Calculated properties

| compound | symmetry | theory | result |
|---|---|---|---|
| tetragonal FrTlTe2 | I4/mcm | r²SCAN+rVV10 | formation energy -0.65 eV/atom |
| tetragonal ScNb2Pd9 | I4/mmm | r2SCAN | states at the Fermi level per eV per atom of its element (Sc 3d) 0.30; states at the Fermi level per eV per atom of its element (Nb 4d) 0.75; states at the Fermi level per eV per atom of its element (Pd 4d) 0.13 |
| cubic Mn2Cm2O7 | Fd-3m | r²SCAN+U | field gradient Vzz (Mn) 2.07 ×10²¹ V/m²; field gradient's asymmetry (Mn) 0.00; quadrupole coupling size (Mn) 16.5 MHz; highest NQR line (Mn) 4.96 MHz |
| triclinic LiTi2I6 | P-1 | r²SCAN+U+rVV10 | volume 33.9 Å³/atom |
| TaW | P21/m | r2SCAN | nearest neighbours (Ta–W) 2.76 Å |
| orthorhombic NbMn2B4 | Immm | r2SCAN | elastic constant (C11) 589 GPa; elastic constant (C12) 143 GPa; elastic constant (C13) 91.6 GPa; elastic constant (C22) 449 GPa; elastic constant (C23) 115 GPa; elastic constant (C33) 560 GPa |
| triclinic CuFe2V3O12 | P-1 | HSE06 | sizes of the largest moments within atomic spheres (Fe) 3.99 μB; sizes of the largest moments within atomic spheres (O) 0.12 μB |
| monoclinic Sr2Co(SeO3)2Cl2 | P2_1/c | r²SCAN+U | energy above hull 0.0 meV/atom; density 4.35 g/cm³ |
| CeTiAsO2 | Cmcm | r2SCAN | magnetisation 0.13 T; spin polarisation at Fermi level 82 % |
| monoclinic Zn3In2O6 | P2_1/m | r2SCAN | elastic constant (C46) -5.7 GPa |
| monoclinic HgN2I2 | C2/m | r²SCAN+rVV10 | formation energy -0.18 eV/atom |
| monoclinic C13H19NO3 | P2_1 | r²SCAN+rVV10 | mean Bader charge (C) 0.22 e; mean Bader charge (H) 0.10 e; mean Bader charge (O) -1.19 e; mean Bader charge (N) -1.06 e |
| cubic Gd3Sc5O12 | Ia-3d | r2SCAN | energy above hull 91 meV/atom; cohesive energy 7.04 eV/atom; density 5.54 g/cm³ |
| monoclinic RbKTl2I4 | P2/m | r²SCAN+rVV10 shifted to the HSE06 gap | refractive index at long wavelengths 2.00; electronic permittivity 3.99; refractive index at 589 nm 2.08; birefringence at long wavelengths 0.009; birefringence at 589 nm 0.013; Abbe number 16 |
| monoclinic ordered Rb0.75Na0.25Si | P2_1/c | r2SCAN | energy above hull 0.0 meV/atom; cohesive energy 2.87 eV/atom; density 2.44 g/cm³ |
| tetragonal Ag5ClF4 | I4/m | r2SCAN | mean Bader basin volume (Ag) 18.0 Å³; mean Bader basin volume (Cl) 21.0 Å³; mean Bader basin volume (F) 12.0 Å³ |
| In3TaO7 | P-1 | GW (G0W0@r²SCAN) | calculated least direct gap 3.31 eV; quasiparticle weight at valence top 0.75; quasiparticle weight at conduction bottom 0.82; calculated band gap with spin-orbit coupling 3.24 eV; calculated least direct gap with spin-orbit coupling 3.30 eV |
| C22H19NOSe | P1 | r²SCAN+rVV10 | hole mass (at 4° from a) 6.6 m_e; hole mass (at 13° from c) 17 m_e |
| hexagonal Mg3Ir3Ga2B | P-62m | r2SCAN | colour CIELAB (L*) 74; colour CIELAB (a*) -3; colour CIELAB (b*) -2; colour CIELAB (C*) 4 |
| orthorhombic Y3IrAg | Fmmm | r2SCAN | plasma frequency 2.50 eV; rms Fermi velocity 3.05 ×10⁵ m/s; resistivity times mean free path 26.2 ×10⁻¹⁶ Ω m²; lowest plasma frequency 2.27 eV; highest plasma frequency 2.66 eV; resistivity times mean free path along best axis 23.8 ×10⁻¹⁶ Ω m² |
| monoclinic Tl3CuCd2F9 | C2/m | r²SCAN+U | volume 15.9 Å³/atom |
| monoclinic Ca4NpN4 | C2/m | r2SCAN | energy above hull 24 meV/atom; cohesive energy 4.79 eV/atom; density 4.94 g/cm³; formation energy with spin-orbit coupling -1.273 eV/atom |
| LuCrF6 | Fm-3m | r²SCAN+U | electron density of states mass 42 m_e; effective density of conduction states at 300 K 6.9e+21 per cm³; distance to the next conduction band of its spin 0.00 eV; hole mass 14 m_e; hole density of states mass 32 m_e; effective density of valence states at 300 K 4.5e+21 per cm³ |
| monoclinic PbHf(AsO4)2 | C2/m | r2SCAN | field gradient Vzz (As) -7.81 ×10²¹ V/m²; field gradient's asymmetry (As) 0.02; quadrupole coupling size (As) 58.7 MHz; highest NQR line (As) 29.4 MHz |